DFT results

When the (10-10) face of wurtzite aluminum antimonide (3.8 Å thick film) is calculated with HSE06@PBE, the valence band maximum below the vacuum level is 5.6 eV. In the lab, AlSb (phase not stated) shows an ionisation energy of 5.22 eV (photothreshold).